Compound; Symmetry; Case; Theory; Remark; Relative energy (rutile phase = 0) [meV atom⁻¹]
rutile GeO2; P42/mnm; started as Pnnm; rigid-ion Morse (force field); doubtful: it includes the strain energy of another functional's geometry; -0.01